Q: What does optB88-vdW//rev-vdW-DF2 give for the reaction RuHOF3* + H* → RuOF3* + H2* on Ru(0001) (remark: the same calculation in rev-vdW-DF2 missed its lab check; further bonds break past the saddle)?
A: The activation barrier from the separately adsorbed reactants is 0.90 eV.

Q: What does RPBE//rev-vdW-DF2 give for the surface reaction Al(CH₃)₃F(ads) + MoF₅(ads) → Al(CH₃)₂F(ads) + Mo(CH₃)F₅(ads) on Mo(110) (remark: the barrier may be far too high, as the path may not begin at the reactant's lowest pose; only an estimate, as no saddle converged; a reactant or product has no intact minimum)?
A: The activation barrier from the separately adsorbed reactants is 2.40 eV.